* one W atom on defect-free freestanding single-layer InSe: RPBE on r²SCAN+rVV10 geometries (remark: the same calculation in r2SCAN+rVV10 missed its lab check) −ΔE_ads at the most stable site, relative to the free atom 3.10 eV, energy at the penetration transition state, referenced to the free atom -0.67 eV
* single Ni atom on free-standing ML 1T-SnS2 with a top-bottom S vacancy pair at the shortest possible separation: rev-vdW-DF2 on r²SCAN+rVV10 geometries (remark: the same calculation in r2SCAN+rVV10 missed its lab check) −ΔE_ads at the most stable site, relative to the free atom 4.91 eV, energy at the penetration transition state, referenced to the free atom -3.42 eV, energy at the global minimum site vs. adatom on the pristine sheet -0.30 eV, transition-state energy of through-layer migration, adatom on the pristine layer as reference 1.19 eV
* one V atom on free-standing graphene with a single C vacancy: rev-vdW-DF2 on r²SCAN+rVV10 geometries (remark: the same calculation in r2SCAN+rVV10 missed its lab check) −ΔE_ads at the most stable site, relative to the free atom 7.47 eV, energy at the penetration transition state, referenced to the free atom -4.33 eV, energy at the global minimum site vs. adatom on the pristine sheet -6.21 eV, transition-state energy of through-layer migration, adatom on the pristine layer as reference -3.07 eV
* lone niobium atom on a free-standing one-layer 1H-TaS2 membrane with one missing S atom in the top face: rev-vdW-DF2 (remark: the same calculation in r2SCAN+rVV10 missed its lab check) −ΔE_ads at the most stable site, relative to the free atom 6.49 eV, energy at the penetration transition state, referenced to the free atom -4.23 eV, energy relative to bulk Nb at its deepest site 0.86 eV, energy relative to bulk Nb at the transition state for passing through 3.12 eV, energy at the global minimum site vs. adatom on the pristine sheet 0.39 eV, transition-state energy of through-layer migration, adatom on the pristine layer as reference 2.65 eV
* h-BN monolayer, free-standing, with a 21.8° tilt grain boundary of 5- and 7-membered rings with like-atom N-N bonds, and one Mo atom: HSE06+rVV10 on r²SCAN+rVV10 geometries (remark: the same calculation in r2SCAN+rVV10 missed its lab check) −ΔE_ads at the most stable site, relative to the free atom 1.55 eV, energy at the global minimum site vs. adatom on the pristine sheet -1.32 eV
* one Nb atom on free-standing graphene with a Stone-Wales defect: RPBE on r²SCAN+rVV10 geometries (remark: the same calculation in r2SCAN+rVV10 missed its lab check) −ΔE_ads at the most stable site, relative to the free atom 2.80 eV, energy at the penetration transition state, referenced to the free atom 0.72 eV, energy at the global minimum site vs. adatom on the pristine sheet -2.07 eV, transition-state energy of through-layer migration, adatom on the pristine layer as reference 1.45 eV
* isolated Pd atom on unsupported graphene with a tetravacancy centred on one C site, its three neighbours also missing: rev-vdW-DF2 on r²SCAN+rVV10 geometries (remark: the same calculation in r2SCAN+rVV10 missed its lab check) −ΔE_ads at the most stable site, relative to the free atom 3.30 eV, energy at the global minimum site vs. adatom on the pristine sheet -1.99 eV
* lone gallium atom on a free-standing one-layer 1H-MoSe2 membrane with one missing Se atom in the top face: rev-vdW-DF2 on r²SCAN+rVV10 geometries (remark: the same calculation in r2SCAN+rVV10 missed its lab check) −ΔE_ads at the most stable site, relative to the free atom 2.25 eV, energy at the penetration transition state, referenced to the free atom 1.39 eV, energy at the global minimum site vs. adatom on the pristine sheet -1.12 eV, transition-state energy of through-layer migration, adatom on the pristine layer as reference 2.52 eV
* lone potassium adatom on suspended monolayer graphene with a subnanometre one-ring pore (six C atoms removed) whose 6 edge atoms are each capped by one fluorine atom: HSE06+rVV10 on r²SCAN+rVV10 geometries (remark: the same calculation in r2SCAN+rVV10 missed its lab check) −ΔE_ads at the most stable site, relative to the free atom 1.62 eV, energy at the penetration transition state, referenced to the free atom 0.42 eV, energy at the global minimum site vs. adatom on the pristine sheet -0.29 eV, transition-state energy of through-layer migration, adatom on the pristine layer as reference 1.76 eV
* Cu (Fm-3m), Mo-C pair (Mo on Cu's site and interstitial C), 108-site supercell, 1.88 Å apart, sharing 4 host neighbours, C beside 5 Cu: r2SCAN (remark: not checked against measurements) Eb (positive if bound) 1.282 eV
* one Ru atom on free-standing monolayer 1H-WSe2 with a vacancy of one W and all its six Se neighbours: rev-vdW-DF2 on r²SCAN+rVV10 geometries (remark: the same calculation in r2SCAN+rVV10 missed its lab check; the empty opening is metastable) −ΔE_ads at the most stable site, relative to the free atom 7.02 eV, energy at the global minimum site vs. adatom on the pristine sheet -4.51 eV
* single Al atom on freestanding 1H-phase MoSe2 monolayer with two Se vacancies on opposite faces at nearest sites: rev-vdW-DF2 on r²SCAN+rVV10 geometries (remark: the same calculation in r2SCAN+rVV10 missed its lab check) −ΔE_ads at the most stable site, relative to the free atom 2.22 eV, energy at the penetration transition state, referenced to the free atom -0.71 eV, energy at the global minimum site vs. adatom on the pristine sheet -0.95 eV, transition-state energy of through-layer migration, adatom on the pristine layer as reference 0.55 eV
* Zn adatom on free-standing graphene with a divacancy having 4 edge C atoms substituted by N: RPBE on r²SCAN+rVV10 geometries (remark: the same calculation in r2SCAN+rVV10 missed its lab check) −ΔE_ads at the most stable site, relative to the free atom 2.57 eV, energy at the global minimum site vs. adatom on the pristine sheet -2.67 eV
* single Sr atom on freestanding 1H-phase WS2 monolayer with two S vacancies on opposite faces at nearest sites: rev-vdW-DF2 on r²SCAN+rVV10 geometries (remark: the same calculation in r2SCAN+rVV10 missed its lab check) −ΔE_ads at the most stable site, relative to the free atom 3.04 eV, energy at the penetration transition state, referenced to the free atom 5.30 eV, energy at the global minimum site vs. adatom on the pristine sheet -2.18 eV, transition-state energy of through-layer migration, adatom on the pristine layer as reference 6.15 eV
* one Fe atom on free-standing monolayer InSe with one Se vacancy in the upper face: HSE06+rVV10 on r²SCAN+rVV10 geometries (remark: the same calculation in r2SCAN+rVV10 missed its lab check) −ΔE_ads at the most stable site, relative to the free atom 2.98 eV, energy at the penetration transition state, referenced to the free atom -1.28 eV, energy at the global minimum site vs. adatom on the pristine sheet -1.85 eV, transition-state energy of through-layer migration, adatom on the pristine layer as reference -0.16 eV
* single Ag atom on free-standing monolayer 1H-WSe2 with a V_WSe6 vacancy complex (one W and its six Se neighbours missing): RPBE on r²SCAN+rVV10 geometries (remark: the same calculation in r2SCAN+rVV10 missed its lab check; the empty opening is metastable) −ΔE_ads at the most stable site, relative to the free atom 3.33 eV, energy at the global minimum site vs. adatom on the pristine sheet -3.26 eV